trigonal Ni<sub>2</sub>H in P-3m1, #164, neutral C<sub>i</sub>, 27-atom cell / HSE03 / average DOS within approximately ±0.4 eV of the Fermi level 0.336 states/eV per atom / degree of spin polarisation around E<sub>F</sub> -32.22 % / total magnetization of the cell 7.222 μ_B / largest atomic spin magnetic moment 0.729 μ_B
monoclinic La<sub>2</sub>Cu<sub>2</sub>Ga in C2/m, #12 / r²SCAN / average DOS within approximately ±0.4 eV of the Fermi level 0.805 states/eV per atom